DFT results

formula & space group & case & functional & remark & result & measured \\
\hline
CGeSiSn & No. 8 & - & optPBE-vdW & - & density of states within about 0.4 eV of the Fermi level 0.051 states/eV per atom & - \\
Cd2SeTe & P4/nmm & (100) surface, 8.3 Å film & r2SCAN & - & calculated band gap 1.3 eV & - \\
Au3CuGa2 (010) & No. 59 & film 10.7 angstroms in thickness & PBEsol & - & surface energy 1.0 J/m² & - \\
As2MgO6 (11-20) & No. 162 & film 9.6 angstroms in thickness & HSEsol & - & calculated band gap 4.0 eV & - \\
Pt4Th3 & No. 148 & neutral platinum-site vacancy (site 2 of 3), calculated in a cell of 28 atoms & PBEsol & - & density of states within about 0.4 eV of the Fermi level 0.666 states/eV per atom & - \\
CdNiF4 & - & (010) film, about 10 Å thick ({110} on the underlying tetragonal axes), with Cl for the outermost F & HSE06 & - & largest spin moment on one atom 1.796 μB & - \\
C3N4Nb3Ti4 & No. 107 & phosphorus-for-nitrogen substitution (next to 1 Nb and 5 Ti), x_P = 25% & LAK & doubtful: the average over energy may be far from the value at the Fermi level itself, and can even change the other way & density of states within about 0.4 eV of the Fermi level 0.394 states/eV per atom & - \\
CsCl-type RuSi & No. 221 & niobium-for-silicon substitution, 1/16 substitution & HSE06 & doubtful & substitution energy 1.1 eV & - \\
Ag2BeSeSiTe3 & No. 1 & - & PBEsol & - & onset of strong absorption (10 per μm) 1.731 eV; reflectance at 589 nm 35.96 %; refractive index at 589 nm 3.480; extinction coefficient at 589 nm 1.292; refractive index at 193 nm 1.639; extinction coefficient at 193 nm 2.040 & - \\
Heusler AlCu2Hf & No. 225 & silver-for-copper substitution, 1/16 substitution & PBEsol & - & density of states within about 0.4 eV of the Fermi level 0.299 states/eV per atom & - \\
GeHf2 & No. 140 & lithium-for-germanium substitution, 1/8 substitution & SevenNet-l3i5 (machine-learned potential) & - & substitution energy 2.5 eV & - \\
Ga3Ge2NiSc3 (10-10) & No. 189 & film 17.2 angstroms in thickness & PBEsol & - & density of states within about 0.2 eV of the Fermi level 0.434 states/eV per atom & - \\
alpha-Ga2O3 & No. 167 & cadmium-for-gallium substitution, 1/28 substitution & HSE06 & - & calculated widest gap near the Fermi level 3.647 eV; calculated gap between filled and empty levels 0.000 eV; net spin moment of the cell 1 μB; largest spin moment on one atom 0.129 μB & undoped Ga2O3 (α, corundum, R-3c): band gap 5.1 eV \\
CrCuGeS4 & No. 12 & neutral germanium-on-sulfur antisite (next to 1 Cr, 1 Cu and 2 Ge), calculated in a cell of 28 atoms & r2SCAN & - & mean outward shift of the defect site's first shell of neighbours 0.082 Å; largest shift of a host atom 0.194 Å & - \\
O5Ta2 & No. 65 & iron-for-tantalum substitution, 1/8 substitution & r2SCAN & - & substitution energy 8.5 eV & - \\
AlCuPdRh & No. 216 & - & HSE06 & - & density of states within about 0.4 eV of the Fermi level 0.206 states/eV per atom & - \\
La4In3GaO12 & P-1 & - & HSE06 & - & calculated band gap 4.5 eV & - \\
V3GaN & Cmcm & - & SOGGA & - & density of states within about 0.4 eV of the Fermi level 0.766 states/eV per atom & - \\
AgBa2Sb4Zn3 & No. 21 & germanium-for-antimony substitution (site 1 of 3), 1/12 substitution & HSE06 & doubtful & density of states within about 0.4 eV of the Fermi level 0.177 states/eV per atom & - \\
CaCu6O8 & No. 225 & - & HSE06 & - & density of states within about 0.4 eV of the Fermi level 0.348 states/eV per atom & - \\
Sc6CrTe2 & P-62m & S substituting for Te, 1 in 6 & r2SCAN & - & density of states within about 0.4 eV of the Fermi level 0.733 states/eV per atom & - \\
AsCdPSn & No. 1 & neutral arsenic-on-cadmium antisite, calculated in a cell of 32 atoms & r2SCAN & - & mean outward shift of the defect site's first shell of neighbours -0.056 Å; largest shift of a host atom 0.215 Å & - \\
AlMo2Ti3 & No. 123 & - & HSE06 & - & density of states within about 0.2 eV of the Fermi level 0.728 states/eV per atom & - \\
BaSc2O4 & Cmcm & F substituting for O (next to 3 Sc), 1 in 24 & r²SCAN+D3(BJ)-ATM & - & calculated widest gap near the Fermi level 3.079 eV; calculated gap between filled and empty levels 0.000 eV & - \\